Computed values

[GW (G0W0 from r2SCAN)] SrAu₂SiSSe₃ (P1): computed E_gap = 2.13 eV
[HSE06 hybrid DFT] YCuAl (C2/m), lattice parameters set to YCuZn values: computed E_gap = 0.00 eV
[HSE06 hybrid DFT] Ag₂CdSiSe₄ (I-42m), uniaxially strained by -0.5% along [001]: computed E_gap = 1.35 eV
[r2SCAN+D3(BJ)] Al₄AsBi₃ (Pmm2): computed E_gap = 0.28 eV
[HSE06+D3] bismuth thiobromide (P2₁/m), ε_biax = +0.8% in the (100) plane: computed E_gap = 2.18 eV [experimental value: unstrained BiSBr (Pnma): optical gap = 1.96 eV (optical absorption)]
[HSEsol] Zr₄W (I4/m): computed E_gap = 0.00 eV
[rSCAN] NaAlAsH (P6₃mc), uniaxially strained by +1% along [11-20]: computed E_gap = 2.34 eV
[HSE06 hybrid DFT] thallous arsenate (P6₃): computed E_gap = 3.37 eV